DFT results

According to PBEsol+DMFT at 600 K, Na2MnFeO4 in P2/m, no. 10 (double counting: following, kelvin: 600) has a magnetic-ion contribution to the states at the poorer edge of that gap of 30 %. According to PBEsol+DMFT at 600 K, FeIBr in Cm, no. 8 (double counting: following, kelvin: 600) has a magnetic-ion contribution to the states at the poorer edge of that gap of 88 %.